At the hybrid DFT (HSE06) level, RuMn₅Nb₆ (Immm, no. 71) shows a DOS within ~0.4 eV of E_F of 0.290 states/eV per atom.

At the DFT (r2SCAN) level, As at the Ge position (As(Ge)) (site 2 of 2) in Si₂CGe (Cmm2, no. 35) (25% As) shows a DOS within ~0.4 eV of E_F of 0.129 states/eV per atom.

According to DFT-LDA, a neutral Si vacancy (site 1 of 8) in Zr3Ti4NiSi8 (Pm) (32-atom cell) has a DOS within ~0.4 eV of E_F of 0.634 states/eV per atom.

At the DFT (PBEsol) level, RhYGe (Pnma, no. 62) shows a DOS within ~0.4 eV of E_F of 0.527 states/eV per atom.